First-principles data

cubic LiBH4 (lithium tetrahydroborate) (P2_13)
functional: the Bethe-Salpeter equation for an X-ray absorption spectrum (on r2SCAN's bands)
cross-section at the first peak of the Li K edge by the Bethe-Salpeter equation: 14.2 Mb

Cs2AgYCl6 (Fm-3m)
functional: vdW-DF-cx
magnetic moment: 0.00 μB per atom

SrZn (P63/mmc)
functional: DFT-r2SCAN
volume: 31.5 Å³ per atom

RaPbF6 (R-3)
functional: DFT-r2SCAN
magnetic moment: 0.00 μB per atom

HfSn (P213)
functional: DFT-r2SCAN
density: 10.99 g/cm³
cohesive energy: 5.11 eV/atom
states at Fermi level: 0.862 per eV per atom

tetragonal NaLaO2 (sodium lanthanum oxide) (I4_1/amd)
functional: DFT-r2SCAN
electronic permittivity: 3.64
lowest optical vibration at Γ: 79 cm⁻¹
highest vibration at Γ, with the longitudinal shift: 556 cm⁻¹
lowest polar vibration: 80 cm⁻¹
static birefringence: 1.55

Ru2ZrGa (Fm-3m)
functional: DFT-PBEsol
volume: 15.1 Å³ per atom

orthorhombic SrSn2Se4 (Ama2)
functional: DFT-HSE06
theoretical least direct gap: 1.62 eV